clean Si-Co-Si trilayer-terminated CoSi₂(111), surface Si atom (bonded to 3 Co and Si, and to N of the adsorbate; 0.1 Å above the adsorbate-free surface's top heavy atom) beside reacted SiH2(NEt2)2 (split into C8H21N2Si (on Co and Si) and H (on Co)), surface concentration Γ = 0.91 nm⁻² by PBEsol ΔSCF on r2SCAN+rVV10 geometries (remark: its lab check passed, but had no case like this; other products may be lower) → binding energy of the Si 2p3/2 photoemission line (zero at the Fermi level, calibrated using one measured line) 99.66 eV, ΔEB(Si 2p3/2) relative to the substrate line 0.08 eV